rhombohedral Ag1 Ba1 Cd1 Pd1 (space group R3m, No. 160), using the BaPdAgIn cell parameters; DFT (r2SCAN); density of states within about 0.2 eV of the Fermi level 0.422 states/eV per atom; mean Fermi velocity 6.171 10⁵ m/s; Drude plasma energy (mean over directions) 4.486 eV; Drude plasma energy (in the basal plane) 5.069 eV; Drude plasma energy (along c) 2.997 eV; resistivity times mean free path, ρλ (mean over directions) 18.70 10⁻¹⁶ Ω m²
TiIrAgGa (space group F-43m), on the lattice of TiIrCuGa; MS0; density of states within about 0.2 eV of the Fermi level 0.692 states/eV per atom; mean Fermi velocity 3.452 10⁵ m/s
tetragonal Mo3 Ru1 (space group P4/mmm, No. 123); DFT-PBEsol; density of states within about 0.2 eV of the Fermi level 1.162 states/eV per atom; mean Fermi velocity 3.540 10⁵ m/s; Drude plasma energy (mean over directions) 6.497 eV; Drude plasma energy (in the basal plane) 6.639 eV; Drude plasma energy (along c) 6.205 eV; resistivity times mean free path, ρλ (mean over directions) 5.516 10⁻¹⁶ Ω m²
rhombohedral Co1 Ge1 La2 (space group R3m, No. 160); DFT (r2SCAN); density of states within about 0.2 eV of the Fermi level 0.884 states/eV per atom; mean Fermi velocity 2.229 10⁵ m/s
SrCaPt3Zn (space group R3m), +1.5% uniaxial strain along [1-100]; r2SCAN+SOC; density of states within about 0.2 eV of the Fermi level 0.277 states/eV per atom; energy relative to the unstrained cell 2.178 meV/atom; uniaxial stress, positive in tension 2.395 GPa
monoclinic C1 Cr2 Ga1 (space group C2/m, No. 12); DFT-PBEsol (remark: doubtful: it relaxed to a cell whose proportions differ from the given one's by over 8%); density of states within about 0.2 eV of the Fermi level 0.819 states/eV per atom; mean Fermi velocity 2.371 10⁵ m/s; spin polarisation near the Fermi level -14.69 %; shear modulus (Hill average) 75.80 GPa; Young's modulus (Hill average) 200.2 GPa; elastic constant C11 314.9 GPa
monoclinic C1 Ge1 Si1 (space group Cm, No. 8); HISS+SOC; density of states within about 0.2 eV of the Fermi level 0.026 states/eV per atom
tetragonal Ag1 Au1 In1 Pd1 (space group I-4m2, No. 119); DFT-PBEsol; density of states within about 0.2 eV of the Fermi level 0.382 states/eV per atom; mean Fermi velocity 9.014 10⁵ m/s; shear modulus (Hill average) 31.12 GPa; Young's modulus (Hill average) 87.03 GPa; elastic constant C11 166.6 GPa; elastic constant C12 122.8 GPa